Within r²SCAN+rVV10, a neutral vacant Ca site in rorisite (CaFCl) (P4/nmm) (24-atom supercell at +1.2% (001) epitaxial strain) is found to have a total spin moment m_s of the cell of 2 Bohr magnetons and a largest on-site spin moment of 0.335 Bohr magnetons.

BeAl₆P₂As₅ (C2) (two widely spaced dopants) was studied in HSE (remark: doubtful: it includes the strain energy of another functional's geometry), where its E_int of the pair (< 0 for attraction) equals -0.198 eV.

A neutral vacant Ba site (next to 2 Ag and 1 Rh) in Ba₈RhPtAg₂ (P2/m) (24-site supercell, all Δμ = 0 relative to the elemental phases) was studied in PET-OMat-S (machine-learned potential), where its formation energy E_f equals 1.61 eV.

Within r²SCAN, YAu₃Ga₂(100) (C2/m) (15.2 Å thick film) is found to have a work function Φ of 4.50 eV.

ZrRu₁₇ (C2/m) (closely spaced impurity pair) was studied in r²SCAN (remark: doubtful), where its E_int of the pair (< 0 for attraction) equals 0.226 eV.

The (100) surface of CaMnFeGe2 (I-4m2) (7.7 Å film) was studied in HSE12s, where its magnetic moment per atom equals 1.26 Bohr magnetons per atom.

Ru substituting for Co in VIrCo (P63/mmc) (1 in 12) was studied in GGA-PBEsol, where its near-Fermi-level density of states (DOS, window half-width ≈ 0.4 eV) equals 0.757 states/eV per atom.

Within HSE, Sn-site Pb (9-fold site) in LaRh₆Sn₄ (P6̄m2) (substitution level 1/12) is found to have a near-Fermi-level density of states (DOS, window half-width ≈ 0.4 eV) of 0.321 states/eV per atom.

The (100) surface of CaRh2Ge2 (P4/nmm) (4.2 Å film) was studied in HSE, where its near-Fermi-level density of states (DOS, window half-width ≈ 0.2 eV) equals 0.440 states/eV per atom.

Within MS1, Sc₄As₃Se (Pm3̄m) is found to have a formation energy from the elements of -1.56 eV per atom.

Within r²SCAN, HfSn₃S₈ (R3̄m) is found to have a ρ of 4.643 g/cm3, a mean nearest-neighbour distance of 2.567 Å, a lattice constant a of 7.381 Å, a cell length c of 17.99 Å, an average bond length from Sn to its 6 closest atoms of 2.577 Å and an average bond length from Hf to its 6 closest atoms of 2.564 Å.

Within HSE, Rb₂CoF₄(001) (I4/mmm) (6.8 Å thick film) is found to have a largest on-site spin moment of 2.771 Bohr magnetons.

Bi-site Sb in mullite-type Bi₂Al₄O₉ (substitution level 1/4) was studied in HSE, where its calculated widest band gap in the vicinity of the Fermi level equals 4.014 eV and its calculated HOMO-LUMO gap equals 4.014 eV.

Within N12, La₂PtCuGe₄ (Amm2) (remark: doubtful: it includes the strain energy of another functional's geometry) is found to have a formation energy from the elements of -0.83 eV per atom.

A neutral Si vacancy (next to 4 Ir and 5 Ni) in IrNi3Si2 (Pmc21) (24-atom cell) was studied in r²SCAN+SOC, where its near-Fermi-level density of states (DOS, window half-width ≈ 0.4 eV) equals 0.605 states/eV per atom.

Within AM05, Se-site S (site 2 of 4) in KAsSe₂ (Cc) (substitution level 1/16) is found to have a calculated widest band gap in the vicinity of the Fermi level of 1.605 eV and a calculated HOMO-LUMO gap of 1.605 eV.